## lithium lanthanum iron oxide (LiLa2FeO6) (R-3, no. 148), Mo_Fe center, substitution level 1/4
DFT-HSE06 results
remark: not the ground state; doubtful: it includes the strain energy of another functional's geometry
substitution energy E_sub: -4.32 eV

## Sn3PO4F3 (R3, no. 146), As_P center, substitution level 1/4
DFT-PBEsol results
substitution energy E_sub: 3.89 eV